DFT results

We ran DFT-r2SCAN on an O_{i}-Ga_{Si} pair in zinc blende SiGe (ordered phase of the alloy, net charge -1, Cs point symmetry) and found that its bond length O-Si (at the defect, 64-site cell, one k-point) is 1.608 Å and its net spin moment is 0 μB.